At the r2SCAN+rVV10 level, an N atom (in C12H31MoN4; bonded to 2 C and Mo; N-C 1.45 to 1.46 Å, N-Mo 1.96 Å) of the adsorbed product of the step O-H* + Mo(NtBu)2(NMe2)2 → O-Mo(NtBu)(NHtBu)(NMe2)2* on α-cristobalite SiO2(101) with 4.9 single silanols per nm² (coverage 0.61 per nm²) (remark: the product may have lower forms) shows a height along the surface normal, measured from the adsorbate-free slab's topmost heavy atom of 2.4 Å.
At the r2SCAN+rVV10 level, a C atom (bonded to N and 2 C; C-N 1.36 Å, C-C 1.40 to 1.41 Å) of intact adsorbed benzotriazole on hydroxylated m-HfO2(-111) slab with 2.3 singly coordinated and 2.3 bridge-bonded OH groups per nm² of surface (adsorbate coverage of 0.76 per nm²) shows a height along the surface normal, measured from the adsorbate-free slab's topmost heavy atom of 2.7 Å.